crystal & method & remark & shortest bond from adsorbate N to surface Mo [Å] & shortest bond from adsorbate Si to surface Mo [Å] & shortest bond from adsorbate H to surface Mo [Å] & C-N bond length within the adsorbate [Å] & N-Si bond length within the adsorbate [Å] & longest Si-H bond length within the adsorbate [Å] \\
\hline
SiH3N(CH3)2 on Mo(110) & rev-vdW-DF2 & some starts fell apart, so it may be short-lived & 2.31 & 2.55 & 1.82 & 1.48 & 1.86 & 1.72 \\